{"compound": "lanthanum yttrium oxide (LaYO3)", "space_group": "Pmn2_1", "method": "DFT (PBEsol)", "energy of mixing from Y2O3 and La2O3 in the Pnma structure [meV/atom]": 34.89}